Ba$_{2}$Pd$_{4}$ZnIn$_{3}$ in P$\bar{4}$m2, no. 115; DFT (r2SCAN); Ba 5d partial density of states at the Fermi level per eV per Ba atom 0.59; Pd 4d partial density of states at the Fermi level per eV per Pd atom 0.21; Zn 3d partial density of states at the Fermi level per eV per Zn atom 0.006; In 5s partial density of states at the Fermi level per eV per In atom 0.080; In 5p partial density of states at the Fermi level per eV per In atom 0.80
HfRh$_{3}$Ge$_{2}$ in P6$_{3}$/mmc, no. 194; DFT (r2SCAN); Hf 5d partial density of states at the Fermi level per eV per Hf atom 0.47; Rh 4d partial density of states at the Fermi level per eV per Rh atom 0.20; Ge 4s partial density of states at the Fermi level per eV per Ge atom 0.024; Ge 4p partial density of states at the Fermi level per eV per Ge atom 0.14
Hf5N2 in C2/c; DFT (r2SCAN); Hf 5d partial density of states at the Fermi level per eV per Hf atom 0.67; N 2p partial density of states at the Fermi level per eV per N atom 0.11
Ti$_{5}$NbSn$_{2}$ in I4/mmm, no. 139; DFT (r2SCAN); Ti 3d partial density of states at the Fermi level per eV per Ti atom 0.89; Nb 4d partial density of states at the Fermi level per eV per Nb atom 0.53; Sn 5s partial density of states at the Fermi level per eV per Sn atom 0.004; Sn 5p partial density of states at the Fermi level per eV per Sn atom 0.079
Sc$_{6}$RuSb$_{2}$ in P$\bar{6}$2m, no. 189; DFT (r2SCAN); Sc 3d partial density of states at the Fermi level per eV per Sc atom 0.93; Ru 4d partial density of states at the Fermi level per eV per Ru atom 0.54; Sb 5s partial density of states at the Fermi level per eV per Sb atom 0.007; Sb 5p partial density of states at the Fermi level per eV per Sb atom 0.083
SrPt$_{3}$Cu$_{2}$ in P6/mmm, no. 191; DFT (r2SCAN); Sr 4d partial density of states at the Fermi level per eV per Sr atom 0.090; Pt 5d partial density of states at the Fermi level per eV per Pt atom 0.54; Cu 3d partial density of states at the Fermi level per eV per Cu atom 0.26
AuCu3-type UIr$_{3}$; DFT (r2SCAN); U 6d partial density of states at the Fermi level per eV per U atom 0.13; U 5f partial density of states at the Fermi level per eV per U atom 1.92; Ir 5d partial density of states at the Fermi level per eV per Ir atom 0.56
Rb$_{2}$CuBr$_{3}$Cl in Immm, no. 71; r2SCAN+U+rVV10; Cu 3d partial density of states at the Fermi level per eV per Cu atom 0.38; Br 4p partial density of states at the Fermi level per eV per Br atom 0.13; Cl 3p partial density of states at the Fermi level per eV per Cl atom 0.20